PET-OMat-S (machine-learned potential) predicts that In$_2$Ga$_4$P$_3$Bi$_3$ (P3m1, #156) has a lowest optical phonon at the zone centre (negative if imaginary) of 16.88 cm⁻¹. LDA predicts that InAl$_2$As$_2$Bi (Pm, #6) has a lowest optical phonon at the zone centre (negative if imaginary) of 16.51 cm⁻¹. PBEsol gives Na$_2$Pb$_2$S$_3$ (C2/m, #12) a lowest optical phonon at the zone centre (negative if imaginary) of 44.99 cm⁻¹. PBEsol predicts that LiBiW2O8 (I-4) has a lowest optical phonon at the zone centre (negative if imaginary) of -94.35 cm⁻¹, a mean electronic relative permittivity of 5.070, a long-wavelength refractive index (mean over directions) of 2.252 and a birefringence (extraordinary less ordinary index) of -0.065. PBEsol predicts that ordered Mg$_{0.2}$Zn$_{0.8}$S$_{0.6}$Se$_{0.4}$ (R3m, #160) has a lowest optical phonon at the zone centre (negative if imaginary) of 38.35 cm⁻¹, a mean electronic relative permittivity of 6.111, a long-wavelength refractive index (mean over directions) of 2.472 and a birefringence (extraordinary less ordinary index) of -0.038. MACE-MPA-0 (machine-learned potential) gives MnFe2Co3 (P4/mmm) (+2.4% biaxial strain in the (110) plane, other dimensions held) a lowest optical phonon at the zone centre (negative if imaginary) of 128.5 cm⁻¹. PBEsol gives SiGe (P21) (-2% uniaxial strain along [100]) a lowest optical phonon at the zone centre (negative if imaginary) of 61.65 cm⁻¹, a mean electronic relative permittivity of 28.81 and a long-wavelength refractive index (mean over directions) of 5.368. r2SCAN+rVV10 predicts that 2H-TaTe2 (P63/mmc) has a lowest optical phonon at the zone centre (negative if imaginary) of 20.72 cm⁻¹. PET-MAD-S 1.6 (machine-learned potential) gives CsScBiH (P3m1, #156) a lowest optical phonon at the zone centre (negative if imaginary) of 56.86 cm⁻¹. optB86b-vdW predicts that CaLiScIn (F-43m) has a lowest optical phonon at the zone centre (negative if imaginary) of 130.8 cm⁻¹. rVV10 gives ZrTa$_3$Si$_4$Te$_4$ (I4mm, #107) (-1.2% (001) biaxial strain) a lowest optical phonon at the zone centre (negative if imaginary) of 68.09 cm⁻¹. PBEsol predicts that Ta$_2$NbMo$_3$C$_3$ (P3m1, #156) has a lowest optical phonon at the zone centre (negative if imaginary) of 64.38 cm⁻¹, a resistivity from phonons at 300 K (in the basal plane) of 13.30 μΩ cm, a resistivity from phonons at 300 K (along c) of 11.71 μΩ cm, an electron-phonon coupling constant λ of 0.319 and an electrons' mean free path at 300 K of 9.603 nm. HSE06 predicts that PtAg$_3$ (Pm$\bar{3}$m, #221) (+2% biaxial (111) strain at constant perpendicular cell length) has a lowest optical phonon at the zone centre (negative if imaginary) of 99.24 cm⁻¹. r2SCAN predicts that CaLaNi$_2$Si$_4$ (Amm2, #38) has a lowest optical phonon at the zone centre (negative if imaginary) of 113.5 cm⁻¹. PET-MAD-S 1.6 (machine-learned potential) predicts that ordered In$_{0.5}$Ga$_{0.5}$P$_{0.25}$As$_{0.75}$ (P3m1, #156) (external pressure of 2 GPa) has a lowest optical phonon at the zone centre (negative if imaginary) of 39.19 cm⁻¹. GFN1-xTB (tight binding) gives ordered In$_{0.2}$Ga$_{0.8}$As (R3m, #160) a lowest optical phonon at the zone centre (negative if imaginary) of 22.78 cm⁻¹. HSE06 gives Cu3Au-type MnPd$_3$ a lowest optical phonon at the zone centre (negative if imaginary) of 139.6 cm⁻¹. HSE03 predicts that Ba2VO4 (I4/mmm) (+3% biaxial strain in the (100) plane) has a lowest optical phonon at the zone centre (negative if imaginary) of -196.6 cm⁻¹. vdW-DF3-opt1 predicts that Te (P3$_1$21, #152) ([0001]–[1$\bar{1}$00] shear strain: +1.5%) (remark: doubtful: it relaxed to a cell whose proportions differ from the given one's by over 8%) has a lowest optical phonon at the zone centre (negative if imaginary) of 79.88 cm⁻¹. r2SCAN predicts that Ti$_3$W$_3$Ge$_2$Si (P$\bar{6}$2m, #189) has a lowest optical phonon at the zone centre (negative if imaginary) of 102.5 cm⁻¹. r2SCAN gives MgCoGe (P4/nmm, #129) (+1.5% (001) biaxial strain) a lowest optical phonon at the zone centre (negative if imaginary) of 145.5 cm⁻¹. PET-MAD-S 1.6+D3(BJ) (machine-learned potential) predicts that AgCuHgGeSe$_4$ (I$\bar{4}$, #82) (-1% (100) biaxial strain) has a lowest optical phonon at the zone centre (negative if imaginary) of 22.24 cm⁻¹. PBEsol gives Ca$_4$Fe (Pm$\bar{3}$m, #221) a lowest optical phonon at the zone centre (negative if imaginary) of 52.73 cm⁻¹. PBEsol gives NaHTe (C2, #5) a lowest optical phonon at the zone centre (negative if imaginary) of 33.46 cm⁻¹, a mean electronic relative permittivity of 3.341 and a long-wavelength refractive index (mean over directions) of 1.828. BLYP predicts that NaHf$_2$N$_3$ (P$\bar{3}$m1, #164) has a lowest optical phonon at the zone centre (negative if imaginary) of 59.40 cm⁻¹. LDA+SOC gives SrCaSb (I4/mmm, #139) (external pressure of 8 GPa) a lowest optical phonon at the zone centre (negative if imaginary) of 68.44 cm⁻¹. HSE06 predicts that Ca2MgNi2 (Immm) has a lowest optical phonon at the zone centre (negative if imaginary) of 125.7 cm⁻¹. r2SCAN predicts that AgCuF$_6$ (R$\bar{3}$, #148) (-1.2% (11$\bar{2}$0) biaxial strain) has a lowest optical phonon at the zone centre (negative if imaginary) of 141.1 cm⁻¹. PET-OMAD-S+D3(BJ) (machine-learned potential) predicts that SO$_2$ (Aea2, #41) has a lowest optical phonon at the zone centre (negative if imaginary) of 47.95 cm⁻¹. MACE-MPA-0 (machine-learned potential) predicts that NbMoN (P4/nmm) has a lowest optical phonon at the zone centre (negative if imaginary) of 93.76 cm⁻¹. r2SCAN predicts that BaAlGaB$_2$O$_7$ (R3, #146) (+2.4% [11$\bar{2}$0] uniaxial strain) has a lowest optical phonon at the zone centre (negative if imaginary) of 46.52 cm⁻¹, a mean electronic relative permittivity of 2.492 and a long-wavelength refractive index (mean over directions) of 1.579. PBEsol gives Sc8CuRuRh2 (No. 139) a lowest optical phonon at the zone centre (negative if imaginary) of 72.37 cm⁻¹.